- Mo_3 cluster on the clean m-HfO₂(-111) surface, lowest form found, unreacted with the surface: PBEsol (remark: the same calculation in r2SCAN+rVV10 missed its lab check; a much lower form may have been missed; rests on an intact structure that is metastable against reacting with the surface; the flat form isn't level) binding energy per atom relative to isolated adatoms (positive = bound) 2.76 eV, energy required to detach a single atom from the cluster onto the bare surface as an isolated adatom 3.65 eV